| crystal | system | method | remark | result |
|---|---|---|---|---|
| single nickel adatom on 4H-SiC(0001) bearing one H on each top Si atom | - | r2SCAN+rVV10 | - | d_min(adatom–H) at the saddle point of the lowest-energy hopping path 1.58 angstrom; height h at the TS of the most favorable hop, above the top atom of the clean surface 0.20 angstrom; q_Bader at the saddle point of the easiest hop 0.01 e; magnitude of the adatom's Hirshfeld spin moment at the transition state of the lowest-barrier hop 0.00 μB |
| FSG (SiOF) with 7 at.% F (modeled as Si36F8O68) | reaction Si-F + H2S → Si-SH + HF of one molecule with one Si-F bond, at one 1.58 Å bond picked for a low transition state and for a low product, with the attacked Si bonded to 1 F and 3 O, and the leaving F to 1 Si, in the product | r2SCAN+rVV10 | the glass is a bond-switching model | attacked-Si Bader charge 3.14 e; Bader effective charge of the S atom originating from the molecule -0.66 e |
| Ba(C3H2O4)(H2O)8(aq) = Ba(C3H2O4)(OH)(H2O)5⁻ + 2 H2O + H⁺ | ligand, in any protonation state: malonate | r2SCAN-D4/SMD//B3LYP-D4 with no outer waters and a literature proton hydration energy | the same calculation in ωB97M-V/SMD missed its lab check; the method's mean absolute error on like measurements is 4.0 log units | ionisation constant pKa at 25 °C 17.3 |
| reactant complex of the gas-phase protolysis Cu(iPr-amd) + (CH3)2NNH2 → Cu(CH3N(CH3)NH) + HiPr-amd | singlet; HiPr-amd: N,N'-diisopropylacetamidine, iPr-amd: N,N'-diisopropylacetamidinate | ωB97X-D3(BJ) | - | H–N distance (bond formed in the reaction) 2.44 angstrom; bond order (Mayer) of the H–N bond formed on going from reactants to products 0.04 |